Simulation summary

When trigonal Nb5V3C3N5 (No. 156) is calculated with PBEsol+DMFT, the largest paramagnetic-state d-shell local moment at long times is 0.242 μB and the maximum instantaneous local moment of a d shell is 1.741 μB.

When NbFe2In (Fm-3m) is calculated with PBEsol+DMFT, the largest paramagnetic-state d-shell local moment at long times is 0.279 μB, the maximum instantaneous local moment of a d shell is 1.783 μB and the quasiparticle mass enhancement is 1.685.

When a fluorine atom occupying a nitrogen lattice site (FN) in hexagonal NbMoN2 (No. 194) (25% F-doped) is calculated with PBEsol+DMFT, the largest paramagnetic-state d-shell local moment at long times is 0.129 μB and the maximum instantaneous local moment of a d shell is 1.804 μB.

When an iron atom occupying a molybdenum lattice site (FeMo) in tetragonal MoCo2Ni (No. 119) (1/9 substitution) is calculated with PBEsol+DMFT, the largest paramagnetic-state d-shell local moment at long times is 2.139 μB and the maximum instantaneous local moment of a d shell is 2.524 μB.

When a chromium atom occupying a sulfur lattice site (CrS) in rhombohedral GaS (No. 166) (25% Cr-doped) is calculated with PBEsol+DMFT, the largest paramagnetic-state d-shell local moment at long times is 1.364 μB and the maximum instantaneous local moment of a d shell is 2.447 μB.

We ran PBEsol+DMFT on a nickel atom occupying a manganese lattice site (NiMn) (next to 8 Al and 4 Mn) in rhombohedral Mn5Al8 (No. 160) (1/10 substitution) and found that its largest paramagnetic-state d-shell local moment at long times is 0.643 μB and its maximum instantaneous local moment of a d shell is 2.083 μB.

When orthorhombic HMnOCl (No. 36) is calculated with PBEsol+DMFT, the largest paramagnetic-state d-shell local moment at long times is 4.873 μB and the maximum instantaneous local moment of a d shell is 4.886 μB.

When tetragonal Cu2STe (No. 122) is calculated with PBEsol+DMFT, the largest paramagnetic-state d-shell local moment at long times is 0.014 μB and the maximum instantaneous local moment of a d shell is 0.437 μB.

We ran PBEsol+DMFT on W substituting for Ga in D019 Mn3Ga (P63/mmc) (1 in 6) (remark: not the ground state) and found that its largest paramagnetic-state d-shell local moment at long times is 3.296 μB and its maximum instantaneous local moment of a d shell is 3.513 μB.

We ran PBEsol+DMFT on VW4O12 (I4/mmm) and found that its largest paramagnetic-state d-shell local moment at long times is 2.810 μB and its maximum instantaneous local moment of a d shell is 2.922 μB.

When a carbon atom occupying a phosphorus lattice site (C_P) in hexagonal V5P3 (No. 193) (1/12 substitution) is calculated with PBEsol+DMFT, the largest paramagnetic-state d-shell local moment at long times is 0.333 μB and the maximum instantaneous local moment of a d shell is 1.906 μB.

When a magnesium atom occupying a titanium lattice site (MgTi) (next to 8 Mn) in tetragonal Ti4Mn3Fe (No. 123) (1/16 substitution) is calculated with PBEsol+DMFT, the largest paramagnetic-state d-shell local moment at long times is 1.560 μB and the maximum instantaneous local moment of a d shell is 2.491 μB.

When a neutral calcium-site vacancy (VCa) in tetragonal CaMnNiP2 (No. 119) (25-atom supercell) is calculated with PBEsol+DMFT, the largest paramagnetic-state d-shell local moment at long times is 0.717 μB and the maximum instantaneous local moment of a d shell is 2.048 μB.

We ran PBEsol+DMFT on an isolated sheet of monoclinic Cu2TiTe3 (No. 11) (number of layers: 1) and found that its largest paramagnetic-state d-shell local moment at long times is 0.147 μB and its maximum instantaneous local moment of a d shell is 1.592 μB.

We ran PBEsol+DMFT on the (010) facet of monoclinic ZrVS4 (No. 7) (18.1 Å thick) and found that its largest paramagnetic-state d-shell local moment at long times is 1.913 μB and its maximum instantaneous local moment of a d shell is 2.362 μB.

When a neutral Ba vacancy in BaMnIrAs2 (I-4m2) (25-atom cell) is calculated with PBEsol+DMFT (remark: not the ground state), the largest paramagnetic-state d-shell local moment at long times is 2.710 μB and the maximum instantaneous local moment of a d shell is 3.116 μB.

When a germanium atom occupying an aluminum lattice site (GeAl) in orthorhombic Cr5Al (No. 65) (1/4 substitution) is calculated with PBEsol+DMFT, the largest paramagnetic-state d-shell local moment at long times is 1.144 μB and the maximum instantaneous local moment of a d shell is 2.337 μB.

We ran PBEsol+DMFT on an antimony atom occupying a niobium lattice site (SbNb) in trigonal NbW2S3Se3 (No. 156) (1/4 substitution) and found that its largest paramagnetic-state d-shell local moment at long times is 0.115 μB and its maximum instantaneous local moment of a d shell is 1.685 μB.

We ran PBEsol+DMFT on a hafnium atom occupying a scandium lattice site (HfSc) in wolframite-type ScNbO4 (No. 13) (1/4 substitution) and found that its largest paramagnetic-state d-shell local moment at long times is 0.820 μB and its maximum instantaneous local moment of a d shell is 1.494 μB.

When triclinic Co4Sb4Te3S (No. 1) is calculated with PBEsol+DMFT, the largest paramagnetic-state d-shell local moment at long times is 0.127 μB, the maximum instantaneous local moment of a d shell is 1.345 μB and the quasiparticle mass enhancement is 1.257.

When a (110)-oriented slab of PdNi4 (~8 Å thick ({210} of the parent cubic lattice), outermost Ni replaced by Fe) is calculated with PBEsol+DMFT, the largest paramagnetic-state d-shell local moment at long times is 2.922 μB and the maximum instantaneous local moment of a d shell is 3.012 μB.

When tetragonal HgCoC4N4Se4 (No. 82) is calculated with PBEsol+DMFT, the largest paramagnetic-state d-shell local moment at long times is 2.745 μB and the maximum instantaneous local moment of a d shell is 2.808 μB.

We ran PBEsol+DMFT on a cobalt atom occupying a platinum lattice site (CoPt) (next to 3 In and 9 Pt) in hexagonal Pt5In (No. 189) (3.33% Co-doped) and found that its largest paramagnetic-state d-shell local moment at long times is 1.781 μB and its maximum instantaneous local moment of a d shell is 1.935 μB.

We ran PBEsol+DMFT on Cd substituting for Ag in AgCo2GaF8 (Cmmm) (1 in 4) (remark: not the ground state) and found that its largest paramagnetic-state d-shell local moment at long times is 2.957 μB and its maximum instantaneous local moment of a d shell is 2.965 μB.

We ran PBEsol+DMFT on NaFeAlH6 (P312) and found that its largest paramagnetic-state d-shell local moment at long times is 0.046 μB and its maximum instantaneous local moment of a d shell is 1.292 μB.

When NbMoAl6 (C2/m) is calculated with PBEsol+DMFT, the largest paramagnetic-state d-shell local moment at long times is 0.400 μB, the maximum instantaneous local moment of a d shell is 1.750 μB and the quasiparticle mass enhancement is 1.491.

We ran PBEsol+DMFT on the (001) facet of orthorhombic MnAl2Ge (No. 63) (7.9 Å thick) and found that its largest paramagnetic-state d-shell local moment at long times is 0.732 μB, its maximum instantaneous local moment of a d shell is 2.040 μB and its quasiparticle mass enhancement is 1.952.

When the (100) facet of orthorhombic Mg2MnSe3 (No. 44) (4.2 Å thick) is calculated with PBEsol+DMFT (remark: not the ground state), the largest paramagnetic-state d-shell local moment at long times is 4.817 μB and the maximum instantaneous local moment of a d shell is 4.836 μB.

We ran PBEsol+DMFT on an indium atom occupying an aluminum lattice site (In_Al) in cubic V6AlSn (No. 200) (1/4 substitution) and found that its largest paramagnetic-state d-shell local moment at long times is 0.472 μB and its maximum instantaneous local moment of a d shell is 1.983 μB.

We ran PBEsol+DMFT on Heusler MnRu2Ga (No. 225) (remark: not the ground state) and found that its largest paramagnetic-state d-shell local moment at long times is 2.843 μB and its maximum instantaneous local moment of a d shell is 3.167 μB.

When a neutral iodine-site vacancy (VI) (1-fold site) in tetragonal K2MnI5 (No. 107) (32-atom supercell) is calculated with PBEsol+DMFT, the largest paramagnetic-state d-shell local moment at long times is 4.628 μB and the maximum instantaneous local moment of a d shell is 4.671 μB.

When a neutral yttrium-on-indium antisite defect (YIn) (12-fold site) in tetragonal YFeIn5 (No. 123) (28-atom supercell) is calculated with PBEsol+DMFT, the largest paramagnetic-state d-shell local moment at long times is 1.630 μB and the maximum instantaneous local moment of a d shell is 2.209 μB.